Calculated properties

Calculations on TeSe₃O₈ in Pm, no. 6 with MACE-MPA-0+D3(BJ) (machine-learned potential) yield an E_form of -1.0 eV atom⁻¹.
Calculations on a thin (110)-oriented layer of Cs₂NaTiBr₆ (film thickness ~8 Å) with HSE06 hybrid DFT yield a maximum site-projected spin moment of 0.904 μB.
Calculations on Ti_Zr (8-fold site) in ZrNiCuAl in P6̄m2, no. 187 (1/8 substitution) with r2SCAN meta-GGA yield an electronic DOS in a window of about ±0.4 eV centered on the Fermi energy of 0.530 states/eV per atom.
Calculations on the (110) facet of ScCrO₄ in I4₁/amd, no. 141 (film thickness 9.5 Å) with DFT (PBEsol) yield an electronic DOS in a window of about ±0.2 eV centered on the Fermi energy of 0.557 states/eV per atom, a spin polarization near EF of 97.70 % and a maximum site-projected spin moment of 1.048 μB.
With HSE06 hybrid DFT, we obtain for neutral Zn_Mg in ordered SrMg₀.₅Zn₀.₅Bi₂ in C2, no. 5 (supercell of 32 atoms) a calculated E_LUMO − E_HOMO of 0.000 eV.
Calculations on a neutral Cu interstitial in BaCuSnSb in P21/m (32-atom cell, from the pure elements) with PET-OMat-S (machine-learned potential) yield a formation enthalpy of 0.9 eV.
With DFT (PBEsol), we obtain for IrSn in P3̄m1, no. 164 an electronic DOS in a window of about ±0.4 eV centered on the Fermi energy of 0.440 states/eV per atom.
With DFT (PBEsol), we obtain for the (100) facet of Ca₂CrN₃ in P1̄, no. 2 (film thickness 14.1 Å) an EA of 1.9 eV.